Formula, System, Method, Remark, "EFS − E(DB⁰) − E(H₂O, gas) [eV]"
dangling bond of O3≡Si• type near the Si(110)/SiO₂ interface, "4.3 Å into the amorphous SiO2 from interface 2, total charge 0, reaction: Si• + H2O → Si-OH + H", HISS, one path at one site in one model; an end point may not be fully relaxed; not checked against measurements, -0.51